Calculated properties

- tetragonal Ge2C (1 1 0) (I41/amd), 3.7 Å thin film: HSE06 hybrid DFT work function 4.87 eV
- Ta2W (P-3m1), (11-20) surface, 9.1 Å film: optB88-vdW work function 4.92 eV